Calculated properties

We ran PBEsol on diffusion of the Co vacancy along the coincidence interface of B20 CoSi(001) with N-terminated TiN(111) (6:15 coincidence cell, rotation angle 0°, TiN strained by 1.5% and -2.4%) (remark: the same calculation in r2SCAN missed its lab check; an idealized interface; not relaxed in its magnetic state; the interface was relaxed in a higher electronic state) and found that its segregation energy from the same defect in bulk CoSi (negative if bound) is -0.81 eV.

We ran RPBE on diffusion of the Co self-interstitial along the coincidence interface of B20 CoSi(001) with Ru(0001) (5:15 interface supercell, azimuthal rotation 11.6°, misfit strain of 2.5% and -1.4% taken up by Ru) (remark: the same calculation in r2SCAN missed its lab check; an idealized interface; the defect's lowest form includes an antisite, and might come apart; not relaxed in its magnetic state; the interface was relaxed in a higher electronic state) and found that its segregation energy from the same defect in bulk CoSi (negative if bound) is -2.62 eV.